First-principles data

Crystal  Symmetry  Case  Functional  Remark  Result
bare Mo(110)  -  reaction C5H7N2* + H2 → IMe + H* at a full inhibitor layer of 1,3-dimethylimidazol-2-ylidene (bound by IMe → C5H7N2* + ½ H2; 2.6 per nm²), 1.54 nm² cell, gas at 10 Pa  transition-state theory on optB88-vdW//r²SCAN+rVV10  r2SCAN+rVV10 missed its lab check on layers' densities and losses  k_B T² d ln k_des/dT for the gaseous product at 250 °C 2.62 eV; 250 °C desorption rate constant of the gaseous product, as log10(k/s⁻¹) -5.7
CuAl2  I4/mcm, no. 140  C-H interstitial pair, θ-phase supercell with 96 lattice sites, C–H distance 1.13 Å, 2 shared host neighbours, 4 Al around C and 2 around H  DFT (r2SCAN)  -  V_rel(pair) − ΣV_rel(isolated defects) 0.1 Å3; maximum host-atom displacement 0.52 Å; q_Bader(C) -2.01 e; shortest carbon-aluminum distance 1.98 Å; q_Bader(H) -0.20 e; shortest hydrogen-aluminum distance 1.85 Å
a-Si2N2O  -  reaction Si-O + NH3 → Si-NH2 + H-O of one molecule with one Si-O bond, scissile bond of 1.63 Å chosen to give a low-energy transition structure, attacked Si center bearing 3 O and 1 N, departing O 2-fold coordinated by Si with a bond angle of 122°  r²SCAN+rVV10  a learned potential made the glass; the attacked bond doesn't fully break  ΔE_ZPE at the TS (vs. free gas + empty glass) -0.01 eV; ΔE_ZPE for the reaction (starting from the free gas and the empty glass) 0.11 eV
gas-phase reaction SnH2Br2 → SnHBr2 + H  -  -  r²SCAN-D4//PBE0-D3(BJ)  -  BDE_298 279.4 kJ/mol
gas-phase dissociation SiH(NEt2)⁺ → Si(NEt2) + H⁺  -  -  ωB97M-V//ωB97X-D3(BJ)  not checked against measurements  dissociation energy at 0 K 8.86 eV
Si-on-Hf substitutional defect at a head-to-tail 90° domain wall parallel to (011) in polar o-phase (Pca21) HfO2  -  b↔c twin, twin operation (a,c,b), charge state 0, defect at (0.5, 0.5, 0) in the nonpolar parent cell, wall area 74 Å² per defect, O atoms remain in their cation tetrahedra during wall motion  r²SCAN on r²SCAN+rVV10 geometries  not checked against measurements  total barrier to moving the same area of domain wall with no defect present 0.064 eV
AlN  -  aluminum–nitrogen divacancy (V_Al–V_N), charge +3, spin 3/2, about Cs symmetry, nucleus: Al with 4 N at 1.87 to 1.88 Å, 1.88 Å from the atom with the most spin  DD-PBE0 on HSE06 geometries  a state with opposed spins is lower; the ground state is unsure  aluminum-27 nuclear quadrupole coupling eQV_zz/h -2.38 MHz; N↑ − N↓ in the atom's Voronoi cell 0.001 electrons
gas-phase oxidative addition Ru(C2H5)Cp(CO) + CH4 → RuH(C2H5)(CH3)Cp(CO)  -  -  ωB97M-V//ωB97X-D3(BJ)  this method missed its lab check on activation energies; a lower saddle may exist  298 K enthalpy of the transition structure for elementary step 2 of 2 on the singlet PES relative to infinitely separated reactants 71.3 kJ/mol
hydroxylated α-cristobalite SiO2(101) (single silanols, 4.9 OH/nm²)  -  band of the O-H stretch of hydrogen-bonded OH bonded to Si (the higher in wavenumber of 2 such; one mode per cell) at the reacting site after the step O-H* + Hf(OMe)4 → O-Hf(OMe)3* + MeOH, 1.6 nm² supercell  rev-vdW-DF2  the product may have lower forms  average bond length for the stretching mode 0.993 Å
two-atom system of uncharged Cu and La in free space  -  lowest state found, E(AB) − E(A) − E(B)  scalar-relativistic ωB97M-V  not checked against measurements  potential energy of interaction with the atoms 0.7 Å apart 733.0 eV; potential energy of interaction with the atoms 0.8 Å apart 432.3 eV; potential energy of interaction with the atoms 0.9 Å apart 255.1 eV; potential energy of interaction with the atoms 1 Å apart 153.6 eV; potential energy of interaction with the atoms 1.1 Å apart 94.93 eV; potential energy of interaction with the atoms 1.2 Å apart 59.85 eV
single titanium adatom on a bare TiC(100) surface  -  -  transition-state theory on r²SCAN+rVV10  this method missed its lab check on barriers  per-path rate constant for hopping in the lowest-barrier direction at 25 °C 240000 s⁻¹; per-path rate constant for hopping in the lowest-barrier direction at 100 °C 7.6e+06 s⁻¹; per-path rate constant for hopping in the lowest-barrier direction at 250 °C 4e+08 s⁻¹; per-path rate constant for hopping in the lowest-barrier direction at 400 °C 3.6e+09 s⁻¹
Cl⁻ + CClBr⁺ ion-pair channel of gas-phase CCl2Br under electron impact  -  -  PBE0-D3(BJ)//ωB97X-D3(BJ)  not checked against measurements  reaction threshold energy from thermochemistry at 0 K 8.41 eV
the reaction SiBr3Cl* → SiBr3* + Cl* on Si-terminated tetragonal WSi2(112)  -  -  rev-vdW-DF2  this method missed its lab check  activation energy from the adsorbed reactant 0.60 eV; TS energy vs. gas-phase reactant 0.08 eV
amorphous In-Ga-Zn oxide (In:Ga:Zn = 5:1:6)  -  Zn atom (neighbours O at 1.87, 1.97 and 2.03 Å; H at 1.63 Å; nearest metal Zn at 2.60 Å; 1.63 Å from the defect) at an O vacancy holding one H (charge -1; as H on metal; the missing O was bonded to 2 In and 2 Zn; nearest metals Zn at 2.0 Å, Zn at 2.1 Å, In at 2.1 Å, In at 2.3 Å and In at 3.7 Å)  DFT (r2SCAN)  such values missed their lab check; a learned potential made the glass; metals trap two of the electrons, and in HSE06 such forms are almost never as stable as charge +1; includes a lasting rearrangement of the glass  ⁶⁷Zn quadrupole coupling constant (C_Q) -19.5 MHz; EFG asymmetry parameter η 0.67
two-atom system of uncharged Br and La in free space  -  lowest electronic state obtained, classical binary collision, repulsive part of the potential only, energy in the centre-of-mass frame  scalar-relativistic LDA  not checked against measurements  cross section for momentum transfer at an energy of 100 eV 5.47 Å²; cross section for momentum transfer at an energy of 300 eV 3.36 Å²; cross section for momentum transfer at an energy of 1000 eV 1.81 Å²; cross section for momentum transfer at an energy of 3000 eV 0.958 Å²
wz-GaN:Sr,Hf with 12.5% Sr and 12.5% Hf as percentages of all cation sites  -  fully relaxed, single Ga36Sr6Hf6N48 SQS  hybrid DFT (HSE06)  not checked against measurements  k_t² 2.9 %
an O vacancy in amorphous In-Ga-Zn oxide (In:Ga:Zn = 3:2:1)  -  174-atom sample no. 7  DD-PBE0 + transition-state theory with r²SCAN prefactors  a learned potential made the glass; not checked against measurements  log10 defect diffusivity (cm²/s), 100 °C, E_F at conduction band minimum, trapping at q = 0 -21.5; log10 defect diffusivity (cm²/s), 200 °C, E_F at conduction band minimum, trapping at q = 0 -17.0; log10 defect diffusivity (cm²/s), 300 °C, E_F at conduction band minimum, trapping at q = 0 -14.1; log10 defect diffusivity (cm²/s), 400 °C, E_F at conduction band minimum, trapping at q = 0 -12.1
gas-phase DEA reaction FeOBr + e⁻ → FeO + Br⁻  -  -  PBE0-D3(BJ)//ωB97X-D3(BJ)  not checked against measurements; the double hybrid and the other functionals disagree  reaction threshold energy from thermochemistry at 0 K 0.17 eV
Si(001)-(2×1) surface terminated with hydrogen except at the reaction site  -  band of the symmetric C-H stretch of CH3 bonded to Si (one mode per cell) at the reacting site after the step SiH3CH3(g) → SiH2CH3* + H* (at the two atoms of one dimer (bare Ge and bare Ge)), 2.4 nm² supercell  r²SCAN+rVV10  the product may have lower forms  average bond length for the stretching mode 1.093 Å; longitudinal Cartesian force constant between the bonded atoms 30.3 eV/Å²
MoF6 adsorbed on a freestanding graphene sheet  -  molecularly adsorbed at 0.77 per nm²  r²SCAN+rVV10  -  shortest nonbonded Mo···C distance between adsorbate Mo and surface C 3.94 Å; maximum adsorption-induced Mo–F bond length change 0.032 Å
anatase TiO2 co-doped with 1 B on Ti and 1 F on O sites per 8 formula units  -  stress-free P1 structure, lowest-energy arrangement identified, parent anatase axes, a ≤ b  DFT-PBEsol  not checked against measurements  lattice parameter a 3.777 Å; lattice parameter b 3.792 Å; unit cell parameter c 9.457 Å; formula unit volume V_fu 33.85 Å3; max(abs(α − 90°), abs(β − 90°), abs(γ − 90°)) 1.8 degrees
two-atom system of uncharged B and Sr in free space  -  lowest electronic state obtained, classical binary collision, repulsive part of the potential only, energy in the centre-of-mass frame  scalar-relativistic ωB97M-V  not checked against measurements  cross section for momentum transfer at an energy of 100 eV 2.53 Å²; cross section for momentum transfer at an energy of 300 eV 1.36 Å²; cross section for momentum transfer at an energy of 1000 eV 0.591 Å²; cross section for momentum transfer at an energy of 3000 eV 0.242 Å²
second intermediate in the aqueous cleavage of the Ge-O bond of Ge(OH)2F-OSiH3 (a cluster model of SiGe's oxide) by HF  -  3 further explicit waters, etchant at 1 mol/L, associative path; at this point: adduct  ωB97M-V/SMD//B3LYP-D4  -  WBI of the Ge–O bond to the leaving group 0.64; IAO-derived charge of the germanium center 1.78 e; IAO atomic charge on the departing O atom -1.00 e
clean W(110) surface  -  tetrakis(dimethylamido)hafnium adsorbed on a full inhibitor layer of pyridine (bound by pyridine → C5H4N* + ½ H2; 4.7 per nm²), 1.48 nm² surface unit cell, gas-phase pressure of 10 Pa  transition-state theory on rev-vdW-DF2//r²SCAN+rVV10  not checked against measurements; with estimated vibrations  common logarithm of the fraction of sites occupied by the intact molecule at equilibrium at 250 °C, disregarding reactions -10.5